{"compound": "non-crystalline Ti59Ta33Ni8", "method": "r2SCAN", "remark": "a learned potential made the glass; some cells are partly ordered", "Kubo-Greenwood dc resistivity at T = 300 K [μΩ·cm]": 165}
{"compound": "non-crystalline Ni69Si19Mg12", "method": "r2SCAN", "remark": "a learned potential made the glass", "Kubo-Greenwood dc resistivity at T = 300 K [μΩ·cm]": 103}
{"compound": "non-crystalline La50Ti50", "method": "r2SCAN", "remark": "a learned potential made the glass; the alloy has partly unmixed", "Kubo-Greenwood dc resistivity at T = 300 K [μΩ·cm]": 157}
{"compound": "non-crystalline Ta62Si38", "method": "r2SCAN", "remark": "a learned potential made the glass", "Kubo-Greenwood dc resistivity at T = 300 K [μΩ·cm]": 195}